Calculated properties

When a regular Si-Si bond with added OH near the interface of SiO2 on Si0.75Ge0.25(001) strained to Si (within Si0.75Ge0.25, 1.6 Å from interface no. 1) is calculated with r²SCAN (remark: one site in one model; a lower structure may be missing; its depth differs with its charge; not checked against measurements), the binding energy (positive if bound) relative to a free OH radical (charge 0 before and after) is 2.48 eV.